| formula | space group | system | functional | remark | result |
|---|---|---|---|---|---|
| amorphous SiO2 with 4.1 OH per nm² | - | Si atom (in C7H9O2Si; bonded to 2 O and C, and to O of the surface) of the adsorbed product of the step O-SiPh(OMe)2* + H2O → O-SiPh(OH)(OMe)* + MeOH (earlier: SiPh(OMe)3 binds at O-H and loses OMe as MeOH), coverage 0.69 per nm² | HSE06 ΔSCF on r2SCAN+rVV10 geometries | its lab check passed, but had no case like this; one small patch, and a learned potential made the glass; the surface is metastable, as it has a lower form; the product may have lower forms | Si 2p3/2 XPS binding energy referred to the vacuum level of the surface before adsorption and calibrated to a single measured peak 108.06 eV; Si 2p3/2 chemical shift referenced to the substrate's own Si 2p3/2 line -0.85 eV |
| low-density amorphous InGaZnO4 (5.24 g/cm³) | - | O atom (neighbours Ga at 1.85 Å (which has 3 O), Ga at 1.91 Å (4 O), In at 2.40 Å (5 O); 2.74 Å from the defect) at an O vacancy holding one H (charge 0; as H on metal; the missing O was bonded to 2 Ga and 1 Zn; nearest metals Ga at 1.7 Å, Ga at 1.8 Å, Zn at 3.1 Å, Zn at 3.4 Å and In at 3.8 Å) | LAK on r2SCAN geometries | a learned potential made the glass; this form is never the stable one in HSE06 | local s spin magnetization inside the PAW sphere 0.006 electrons; p-projected spin density integrated over the atomic PAW sphere 0.067 electrons |
| Cr interstitial within a freestanding 2H-MoS2 monolayer | - | - | r2SCAN+rVV10 | the same atoms are lower as another defect; not checked against measurements | binding energy of the free neutral atom to the sheet (positive if bound) -0.21 eV |
| a free-standing (111) film of 5 cation layers cut from rhombohedral (R3) HfO2 | - | indexed on a 5.1 × 5.1 × 5.1 Å cell, in-plane lattice relaxed, with areas as cut, bare, faces named by its polarization as cut | r2SCAN+rVV10 | not checked against measurements; the film left that phase as it relaxed, and what it became depends on the search | average bond length in cation layer 1 from the positive polar surface 2.104 Å; average bond length in cation layer 2 from the positive polar surface 2.115 Å; average bond length in cation layer 3 from the positive polar surface 2.115 Å; average bond length in cation layer 4 from the positive polar surface 2.116 Å; average bond length in cation layer 5 from the positive polar surface 2.098 Å |
| B-Nb2O5 | C2/c | Ru on Nb's site | DFT (r2SCAN) | the spin is unsure | no. of unpaired e⁻ (charge +3) 0.0; no. of unpaired e⁻ (charge +2) 1; no. of unpaired e⁻ (charge +1) 2; no. of unpaired e⁻ (charge 0) 3; no. of unpaired e⁻ (charge -1) 2; no. of unpaired e⁻ (charge -2) 1 |
| ClF3 on (2×1) Si0.5Ge0.5(100) with the dimer dangling bonds saturated by hydrogen, one H per dimer atom | - | not dissociated, surface concentration 0.82E14 cm-2 | r2SCAN+rVV10 | one random arrangement of the alloy; at best metastable, as a reacted form is lower in r2SCAN+rVV10 | total Bader charge summed over the adsorbate atoms, net of nuclear charge -0.45 e; vacuum level shift ΔE_vac due to adsorption 0.80 eV |
| tetragonal BaTiO3(001) thin film (space group P4mm) with rhodium (001) top and bottom electrodes shorted together | - | 17 cation planes thick, ending in TiO2, fcc Rh strained to fit the film, abrupt single-domain model | PBEsol on r2SCAN+rVV10 geometries | not checked against measurements; carriers spilled into the film in r2SCAN+rVV10, so barriers and fields reflect a pinned band edge, not the interface | electric field across the film thickness (negative when opposing the polarisation) -1.7 MV/cm |
| hcp Co | P63/mmc | Sc on Co's site | RPBE | this method missed its lab check | defect relaxation volume 8.2 Å3; formation energy sensitivity to equibiaxial tensile strain in the (001) plane, ∂E_form/∂ε -121 meV/%; dE_f/dε (uniaxial stress ∥ [100], tensile ε > 0) -34 meV/% |
| unsupported 8-cation-layer (011) slab cleaved from ferroelectric o-ZrO2 (Pca21) | - | polar axis [001], HF-covered surfaces (1 HF/38 Å² each) | LDA on r2SCAN+rVV10 geometries | not checked against measurements; includes the effect of the field from its faces' net charge; it may have no barrier to the lower form; rough, as the bare film leaves this phase; only metastable | average adsorption energy E_ads per HF molecule, referenced to the clean slab (negative if favourable) -1.733 eV |
| Ti substituting for Al at the Σ3 (112)[1-10] symmetric tilt grain boundary in CsCl-type RuAl | - | 1.15 solute atoms per nm² | PBEsol + Landauer transport | the same calculation in r2SCAN missed its lab check on pure metals' clean boundaries; may not be converged | added area-specific resistance vs. the undoped boundary 0.018 fΩ m²; specific resistance 0.640 fΩ m²; mean electron reflectivity 46.7 %; G/A (Landauer) 0.7286 ×10¹⁵ S/m² |
| the reaction Co(CH2CHCH2)(CO)3(g) + 2 SiHCl3(g) + 1/2 H2(g) → CoSi(s) + SiCl4(g) + 3/2 C2H4(g) + 3 CO(g) + 2 HCl(g) | - | - | r2SCAN+rVV10//rev-vdW-DF2 | this method missed its lab check, putting depositions too far uphill | ΔE_elec of reaction 3.26 eV; free energy change of the reaction at 200 °C, 1 bar of each gas 0.48 eV; free energy change of the reaction at 300 °C, 1 bar of each gas -0.07 eV; free energy change of the reaction at 400 °C, 1 bar of each gas -0.60 eV |
| SiI2OC(CH3)(CHC(CH3)(O))* → SiIOC(CH3)(CHC(CH3)(O))* + I* on Ni/Si-terminated NiSi(111) | - | - | optB88-vdW//rev-vdW-DF2 | not checked against measurements | surface reaction energy ΔE, each adsorbate in its own cell -0.48 eV |
| gas-phase reaction ZnHEt → ZnH + Et | - | - | a collision-limit estimate on ωB97M(2)//PBE0-D3(BJ) | not checked against measurements | upper bound on log10(k∞/s⁻¹) at 200 °C -13.4; upper bound on log10(k∞/s⁻¹) at 300 °C -7.9; upper bound on log10(k∞/s⁻¹) at 400 °C -4.1 |
| Si vacancy defect near the (001) Si/HfO2 interface | - | 0.3 Å into the Si from interface 1, the upper (001) face of Si against HfO2, at a site bonded to 2 O + 2 Si | hybrid DFT (HSE06) | one site in one model; includes a wider rearrangement of the stack; not converged with the cell's size; this method missed its lab check | (0/-2) charge transition level above the Si VBM 1.13 eV; EC − Et (0/-2, Si) 0.00 eV; trap energy ET − EV for the 0/-2 transition, with respect to the a-HfO2 valence band 3.30 eV; depth of the (0/-2) defect level below the conduction band edge of amorphous HfO2 2.25 eV |
| initially bare bixbyite In2O3(111), after replacing 3.4 O per nm² by S | - | reaction O(surface) + 1/2 S2(g) → S(surface) + 1/2 O2(g), cell area 1.78 nm² | HSE06//r2SCAN+rVV10 | not checked against measurements | average ΔE of reaction over the coverage range from zero to the present coverage 0.38 eV |
| decomposition of surface-bound Si2 to 2 surface-bound silicon atoms on the Ru(0001) facet | - | - | optB88-vdW//rev-vdW-DF2 | not checked against measurements; an adsorbate's atoms are at most weakly bonded to each other | surface reaction energy ΔE, each adsorbate in its own cell -0.18 eV |
| diamond cubic Si | Fd-3m | As on Si's site next to interstitial C, charge -1, Cs symmetry | DFT (r2SCAN) | - | average C–Si bond length (2 bonds of the defect C, 64-site supercell, single k-point) 1.807 Å; net μ_spin 0 Bohr magnetons |
| Zn at the Rh/TiN coincidence phase boundary with (111) planes facing each other and Ti-terminated TiN | - | interfacial solute density of one atom per 1.00 nm², 16:13 surface cells in coincidence at 13.9°, TiN side strained by -0.4% and -0.4% | RPBE | the same calculation in r2SCAN missed its lab check; an idealized interface, with no sites tried inside the TiN; the conductor would break within itself first | ΔW_sep per solute atom (Rice-Wang), solute on the Rh fracture surface, negative for embrittlement -0.45 eV |
| gas-phase reaction VO(OiPr)3 + NH3 → VO(NH2)(OiPr)2 + iPrOH | - | - | ωB97M-V//PBE0-D3(BJ) | not checked against measurements | ΔH_298K for the reaction 56.3 kJ/mol; ΔrG (298 K, 1 bar) 40 kJ/mol; ΔrG (500 K, 1 bar) 27 kJ/mol; ΔrG (700 K, 1 bar) 14 kJ/mol |
| the reaction CO2* → CO* + O* on Si-terminated CoSi2(111) | - | - | r2SCAN+rVV10//rev-vdW-DF2 | the same calculation in rev-vdW-DF2 missed its lab check; the barrier may be too low, as DFT didn't follow the whole path | activation barrier relative to the adsorbed reactant 0.94 eV; Ea,app (from the gas-phase reactant) 0.03 eV |
| P21/c monoclinic ZrO2 with 12.5% La and 6.25% Ce cation-site substitution and 3.12% compensating O-site vacancies | - | 0 GPa, Zr26La4Ce2O62 quasirandom supercell, single configuration | r2SCAN+rVV10 | not checked against measurements | calculated VBM–CBM gap (counting any defect levels) 2.3 eV |
| vacancy of N in free-standing monolayer h-BN | - | - | dielectric-dependent range-separated hybrid r2SCAN | - | most positive stable charge state 1 e; lowest thermodynamically stable charge state -1 e |
| aqueous conversion of [Cd(NO3)(OH)(H2O)4] (distorted octahedral, singlet, ligand bound by 1 O) to [Cd(NO3)(OH)(H2O)3] (octahedral, singlet, ligand bound by 2 O) | - | balanced by liquid water; ligand, in any protonation state: nitrate | PBE0-D3(BJ)/SMD//B3LYP-D4 with no outer waters | not checked against measurements | change in standard Gibbs free energy at 25 °C -14.1 kJ/mol |
| amorphous In-Zn-O with In:Zn = 1:3 | - | Zn atom (neighbours O at 1.94, 1.97, 1.99 and 2.09 Å; nearest metal Zn at 2.94 Å; 2.28 Å from the defect) at interstitial H (charge +1; as a hydroxyl; nearest metals Zn at 2.3 Å, Zn at 2.3 Å, Zn at 2.5 Å, Zn at 2.5 Å and In at 2.6 Å) | DFT (r2SCAN) | such values missed their lab check; a learned potential made the glass | ⁶⁷Zn quadrupole coupling C_Q (eQV_zz/h) 19.7 MHz; quadrupole asymmetry parameter η 0.66 |
| amorphous In-Ga-Zn-O (In:Ga:Zn = 2:3:1) | - | O atom (bonded to 3 Ga; 2.89 Å from the defect) at interstitial H (charge +1; as a hydroxyl; nearest metals Ga at 2.4 Å, Ga at 2.7 Å, In at 2.7 Å, Zn at 2.8 Å and Ga at 2.9 Å) | LAK on r2SCAN geometries | such values missed their lab check; a learned potential made the glass | ¹⁷O QCC (C_Q) 4.49 MHz |
| reaction Cu(dmap)2* → Cu(CH3N(CH3)CH2C(CH3)O)(dmap)* + H* on Al-terminated θ-CuAl2(001) | - | dmap: 1-dimethylamino-2-propoxide | rev-vdW-DF2 | this method puts whole depositions too far uphill; a bond is so stretched that an adsorbate may be little more than its pieces | surface reaction energy ΔE, each adsorbate in its own cell 0.02 eV |
| Al(C2H5)2Cp adsorbed on Al-terminated Al3Ti(110) | - | - | rev-vdW-DF2 | this method missed its lab check | formation energy (against Al(C2H5)2Cp(g)) -1.11 eV; formation energy w.r.t. Al(s) + CH4(g) + H2(g) 7.52 eV |
| substitutional F on the O site in amorphous Ga-Zn-O (Ga:Zn = 1:5) | - | fourfold O site in the pristine host with Ga at 1.87 Å and Zn at 2.02, 2.03 and 2.12 Å, EF = EC, ½F2 and ½O2 as references | DD-PBE0 | a learned potential made the glass; not checked against measurements; one site in one model | defect formation energy E^f[X^q] for q = +1 0.03 eV |
| single Li adatom on a free-standing pristine 1H-MoS2 monolayer | - | at the saddle point for penetration through the sheet | r2SCAN+rVV10 | - | sheet deformation energy 2.78 eV |
| H2O(ads) → OH(ads) + H(ads) on the Rh(211) surface | - | - | harmonic transition-state theory on r2SCAN+rVV10//rev-vdW-DF2 | the same calculation in rev-vdW-DF2 missed its lab check on barriers; the slab's lower magnetic state isn't used | log₁₀ of the forward rate constant kf (s⁻¹) at 200 °C 7.1; log₁₀ of the forward rate constant kf (s⁻¹) at 300 °C 8.0; log₁₀ of the forward rate constant kf (s⁻¹) at 400 °C 8.5; lg(k_rev/s⁻¹) at 300 °C, site-normalised, unit coverages 3.2; log10 of the reaction probability per gas-surface collision at 300 °C -0.4 |
| amorphous In-Ga-Zn-O (In:Ga:Zn = 1:3:6) | - | O atom (bonded to 1 Ga and 3 Zn; 3.54 Å from the defect) at an O vacancy (charge +2; the missing O was bonded to 1 Ga and 3 Zn; nearest metals Ga at 2.1 Å, Zn at 2.4 Å, Zn at 2.4 Å, Zn at 2.6 Å and Zn at 2.9 Å) | LAK on r2SCAN geometries | such values missed their lab check; a learned potential made the glass; includes a lasting rearrangement of the glass | ¹⁷O QCC (C_Q) 3.15 MHz |
| the gas-phase reaction Si(CH3)3(NHSi(CH3)3) + cyclo[OSiH2OSiH2OSiH2] → Si(CH3)3(NHSiH2OSiH2OSiH2OSi(CH3)3) | - | second reactant: a molecular model of a siloxane ring of three Si; surface modeled: silica | transition-state theory with Eckart tunneling on ωB97M-V//ωB97X-D3(BJ) | not checked against measurements | log₁₀ of the second-order rate constant (cm³ molecule⁻¹ s⁻¹) in the infinite-pressure limit at 100 °C -32.2; log₁₀ of the second-order rate constant (cm³ molecule⁻¹ s⁻¹) in the infinite-pressure limit at 200 °C -29.0; log₁₀ of the second-order rate constant (cm³ molecule⁻¹ s⁻¹) in the infinite-pressure limit at 300 °C -26.9; log₁₀ of the second-order rate constant (cm³ molecule⁻¹ s⁻¹) in the infinite-pressure limit at 400 °C -25.4 |